| Formula | Symmetry | Method | Result | experimental value |
|---|---|---|---|---|
| LaB4 | P4/mbm | DFT-r2SCAN | N_5d(E$_F$) of La in states/(eV·La atom) 0.22; N_4f(E$_F$) of La in states/(eV·La atom) 0.055; N_2p(E$_F$) of B in states/(eV·B atom) 0.064 | - |
| YVO4 | P4/nbm | r²SCAN shifted to the HSE06 gap | static refractive index n(0) 2.20; optical permittivity ε$_{opt}$ 4.83; n(589 nm) 2.27; optical anisotropy Δn in the long-wavelength limit 0.148; birefringence at 589 nm 0.163; Abbe no. 23 | YVO4 (I41/amd): size of the birefringence 0.2225 (single crystal, at 633 nm, 298 K); YVO4 (tetragonal, I41/amd): refractive index 2.1 (single crystal, average index) |
| YScAs2 | P4/mmm | DFT-r2SCAN | shortest Sc–As distance 2.83 angstrom; shortest Y–As distance 2.83 angstrom | - |
| C13H18N2OS | Cc | r²SCAN+rVV10 | m$_e$* (9° from c*) 7.3 m_0; conduction-band effective mass along b 25 m_0; electron effective mass in a direction tilted 9 degrees from the a axis 38 m_0 | - |